ditungsten nitride (W2N) (P63/mmc, #194) by r2SCAN meta-GGA → calculated density 17.44 g/cm^3, ⟨dNN⟩ 2.179 Å, unit-cell parameter a 2.851 Å, unit-cell parameter c 10.32 Å, average W-site bond length (3 nearest neighbors) 2.179 Å [measured: W2N (cubic, Fm-3m): density = 17.8 g/cm³ (298 K)]
LaW2Si2C (P4/mmm, #123) by r2SCAN meta-GGA → calculated density 9.715 g/cm^3, ⟨dNN⟩ 2.335 Å, unit-cell parameter a 4.229 Å, unit-cell parameter c 5.493 Å, average W-site bond length (2 nearest neighbors) 2.115 Å
BaLaPt2Zn2 (P-3m1, #164) by DFT (PBEsol) → calculated density 9.424 g/cm^3, ⟨dNN⟩ 2.796 Å, unit-cell parameter a 4.439 Å, unit-cell parameter c 8.232 Å, average Ba-site bond length (12 nearest neighbors) 3.459 Å
VRh2Ir (Ama2, #40) by r2SCAN meta-GGA → calculated density 13.77 g/cm^3, ⟨dNN⟩ 2.650 Å, unit-cell parameter a 4.298 Å, b lattice parameter 9.326 Å, unit-cell parameter c 5.402 Å, average Ir-site bond length (12 nearest neighbors) 2.676 Å
InHCl (Immm, #71) by DFT (PBEsol) → calculated density 2.785 g/cm^3, ⟨dNN⟩ 2.124 Å, unit-cell parameter a 4.252 Å, b lattice parameter 4.326 Å, unit-cell parameter c 19.61 Å, average Cl-site bond length (9 nearest neighbors) 3.352 Å
MgCu2Ga2S5 (Cm, #8) by HSE06 hybrid DFT → calculated density 3.807 g/cm^3, ⟨dNN⟩ 2.296 Å, unit-cell parameter a 19.81 Å, b lattice parameter 3.787 Å, unit-cell parameter c 5.453 Å, cell angle beta (conventional cell) 105.8 °
InGaSe2I2 (P1) by r²SCAN+D3(BJ) → calculated density 4.926 g/cm^3, ⟨dNN⟩ 2.544 Å, average distance from Ga to its 4 nearest neighbors 2.498 Å, average distance from In to its 4 nearest neighbors 2.646 Å
Ru7Al (P-6m2) by r2SCAN meta-GGA → calculated density 11.26 g/cm^3, ⟨dNN⟩ 2.622 Å, unit-cell parameter a 2.724 Å, unit-cell parameter c 16.86 Å, average Al-site bond length (12 nearest neighbors) 2.667 Å